Computed values

| compound | symmetry | system | functional | remark | result |
|---|---|---|---|---|---|
| magnesia | - | vacancy on the Mg sublattice (V_Mg), at the defect's most favorable μ limit | r²SCAN with HSE06 band edges | further charges may be stable | energy of formation for net charge +2 with the electron chemical potential at the VBM 4.61 eV; energy of formation for net charge -1 with the electron chemical potential at the VBM 5.11 eV; energy of formation for net charge -2 with the electron chemical potential at the VBM 7.10 eV |
| delafossite cuprous aluminate | R3̄m | Cu-on-Al antisite (Cu_Al) | r²SCAN with HSE06 band edges | further charges may be stable | ε(-1/-2) − Ev 3.09 eV; Ec − ε(-1/-2) 0.40 eV |